Within DFT (PBEsol), AlB2 (P6/mmm) is found to have a softest optical mode frequency at q = 0 (negative if unstable) of 300.1 cm⁻¹. Within DFT (PBEsol), La2PSe (R-3m) is found to have a softest optical mode frequency at q = 0 (negative if unstable) of 105.4 cm⁻¹, a phonon resistivity ρ_ph perpendicular to c at T = 300 K of 18.12 uOhm cm, a ρ_c (phonon-limited, 300 K) of 20.27 uOhm cm, a dimensionless electron–phonon coupling λ_el-ph of 0.240 and an electron mean free path λ (300 K) of 10.51 nm.